Calculated properties

PBE run on In₆PSb₅ in P3̄m1, Sn(Sb) (site 2 of 3), Sn doping level: 6.67% (remark: doubtful: the k-mesh, or the interpolation on it, may be too coarse) finished: density of states within about 0.4 eV of the Fermi energy = 0.544 states/eV per atom